Calculated properties

RuAl2 (Fm-3m) by HSE06 => density of states N(E) averaged over approximately E_F ± 0.2 eV 0.334 states/eV per atom, average Fermi velocity 9.700 10⁵ m/s
Zr2SnP (P63/mmc) by PBEsol => density of states N(E) averaged over approximately E_F ± 0.2 eV 0.680 states/eV per atom